DFT results

At the r2SCAN level, tetragonal Ta₃W₂ [I4/mmm] shows a V/N of 17.0 Å³/atom.
At the HISS level, Ni2Ge [P63/mmc] (-0.5% biaxial strain in the (11-20) plane) shows a calculated bandgap of 0.00 eV.
At the revTPSS level, orthorhombic CoFeB₂ [Amm2] shows a total magnetic moment per atom of 0.23 μB per atom.
According to MACE-MPA-0 (machine-learned potential), Sr2Cr3As2O2 [I-4m2] (at 8 GPa) (remark: without LO-TO splitting) has a highest phonon wavenumber at q = 0 (without LO–TO splitting) of 556 cm^-1.
At the vdW-DF2 level, tetragonal SrHfCoAs₂ [I-4m2] shows an E_form of -0.74 eV/atom.
According to r2SCAN, orthorhombic HfZr₂AlC₄ [Pmmm] has a bulk resistivity at room temperature of 31.7 μΩ-cm.
According to PET-MAD-S 1.6 (machine-learned potential), orthorhombic yttrium sulfofluoride [Pnma] (under biaxial strain of -2% in the (001) plane) has an E_strain of 6.154 meV per atom and an average in-plane stress (tensile positive) of -2.504 GPa.
At the rVV10 level, monoclinic ordered As₂Se₁.₅Te₁.₅ [Cm] (remark: without LO-TO splitting) shows a highest phonon wavenumber at q = 0 (without LO–TO splitting) of 211 cm^-1.
According to PET-OMat-S (machine-learned potential), Rh2Ni2AsP [P4mm] has a GH of 73.91 GPa, a VRH Young's modulus of 198.2 GPa, an elastic constant C11 of 270.6 GPa, an elastic constant C12 of 165.2 GPa, an elastic constant C13 of 157.8 GPa and an elastic constant C33 of 383.6 GPa.
At the r2SCAN level, orthorhombic ScAu₄In [Cmmm] shows a calculated density of 14.20 g/cm3, a ⟨dNN⟩ of 2.891 angstrom, a lattice constant a of 5.001 angstrom, a length of lattice vector b of 8.900 angstrom, a c-axis lattice parameter of 4.982 angstrom and a mean bond length between the Sc site and its 10 nearest neighbours of 2.910 angstrom.
According to HSE06, chalcopyrite silver selenogallate (P = 6 GPa) has a ΔV/V0 of -8.505 %.
At the r2SCAN level, tetragonal Li₄TiS₄ [I-42m] shows a lowest Γ-point phonon frequency excluding acoustic modes (imaginary reported as negative) of 118.6 cm^-1.
According to HSE06, monoclinic HgBe₃S₂Te₂ [Cm] has a calculated bandgap of 0.00 eV.
At the PBEsol level, Ca2HgNP [P4/mmm] shows a calculated density of 5.590 g/cm3, a ⟨dNN⟩ of 2.445 angstrom, a lattice constant a of 4.761 angstrom, a c-axis lattice parameter of 4.268 angstrom and a mean bond length between the P site and its 12 nearest neighbours of 3.254 angstrom.
At the PBEsol level, ScTi2N3 [P-3m1] shows an elastic constant C44 of 206.4 GPa, an orientationally averaged unscreened plasma frequency of 5.268 eV, an intraband plasma energy for polarisation parallel to the basal plane of 5.720 eV, a ħω_p,c of 4.223 eV, an orientationally averaged ρλ figure of merit of 10.97 10⁻¹⁶ Ω m² and a ρλ figure of merit for basal-plane transport of 9.303 10⁻¹⁶ Ω m².
According to r2SCAN, orthorhombic WPt [Pmma] (remark: without LO-TO splitting) has a highest phonon wavenumber at q = 0 (without LO–TO splitting) of 186 cm^-1.
At the HSE06 level, InGa3P3Sb [P3m1] shows a conduction-band effective mass of 0.17 m0.
At the SOGGA level, tetragonal KLiZnSe₂ [I-4m2] (remark: without LO-TO splitting) shows a highest phonon wavenumber at q = 0 (without LO–TO splitting) of 387 cm^-1.
According to mBEEF, monoclinic Ca₃CoC₄ [C2/m] has an E_form of -0.14 eV/atom.
According to HSE12s, HfWO4 [I41md] has a V/N of 11.7 Å³/atom.
At the MS-PBEl level, orthorhombic ordered Sc₂In₀.₅Al₀.₅ [Amm2] shows a V/N of 22.6 Å³/atom.
At the r2SCAN+SOC level, tetragonal Cu₃SnTe₄ [I-42m] (remark: doubtful: it includes the strain energy of another functional's geometry) shows an E_form of -0.18 eV/atom.
At the PBEsol level, tetragonal SrPdAl₃ [I4mm] shows a bulk resistivity at room temperature of 14.0 μΩ-cm.
At the PBEsol level, orthorhombic TiCo₅ [Cmmm] (same cell size and shape as TiIr₅) (remark: doubtful) shows a total magnetic moment per atom of 1.10 μB per atom.
According to SOGGA, monoclinic Ba₂CN₂BrI [Cm] has an εs of 9.6.
At the PBEsol level, rhombohedral RbScC₂O₆ [R-3] shows an E_form of -2.19 eV/atom.
At the PBEsol level, trigonal Au₂Ga₂Sn [P-3m1] shows a ρ0λ along c of 8.889 10⁻¹⁶ Ω m².
At the MS2 level, tetragonal Nb₄GaSi [I422] shows a DOS near EF (about ±0.2 eV) of 0.657 states/eV per atom.
According to r2SCAN, monoclinic Ga₆P₃NSb₂ [Cm] has a calculated density of 5.067 g/cm3, a ⟨dNN⟩ of 2.279 angstrom, a lattice constant a of 16.84 angstrom, a length of lattice vector b of 3.908 angstrom, a c-axis lattice parameter of 7.871 angstrom and an angle between the a and c axes of the conventional cell of 103.5 degrees.
At the GW (G0W0@r2SCAN) level, c-trihafnium tetranitride shows a calculated smallest valence-to-conduction band gap at the same k-point of 1.630 eV. Experiment gives Hf3N4 (I-43d) a band gap of 1.8 eV (cubic (c-Hf3N4)).
At the r2SCAN level, hexagonal AgMgZn₄ [P-6] shows a calculated density of 7.035 g/cm3, a ⟨dNN⟩ of 2.726 angstrom, a lattice constant a of 4.934 angstrom, a c-axis lattice parameter of 4.407 angstrom, an average distance d_avg from Zn to the 12 nearest atoms of 2.796 angstrom and an average distance d_avg from Mg to the 12 nearest atoms of 2.841 angstrom.
According to r2SCAN, monoclinic BeMg₃SeTe₂S [Cm] (remark: doubtful) has a mh* (harmonic average over directions) of 0.616 m0.